Simulation summary

With HISS, we obtain for interstitial H near the interface of Al2O3 on In0.5Ga0.5As(110) (6.0 Å into the amorphous Al2O3 from interface 2, the lower (110) face of In0.5Ga0.5As against Al2O3, bonded to 1 O at charge +1, bonded to 2 Al at charge -1) (remark: one site in one model; shallow levels aren't counted; includes a wider rearrangement of the stack; its depth differs with its charge) a stable charge state at the VBM of In0.5Ga0.5As of 1 e and a stable charge q at the In0.5Ga0.5As conduction-band edge Fermi level position of -1 e.